{"compound": "interstitial oxygen close to the interface of SiO2 with the (1-100) face of 4H-SiC", "system": "0.1 Å into amorphous SiO2 from interface 2, bonded to 1 C + 2 Si at charge +2 and to 2 Si at charge -2", "method": "DFT (r2SCAN)", "remark": "one site in one model; shallow levels aren't counted; its rebonding leaves an atom further out short of a bond; its depth differs with its charge", "stable charge with the Fermi level at the VBM of 4H-SiC [e]": 1, "stable charge with the Fermi level at the CBM of 4H-SiC [e]": -2}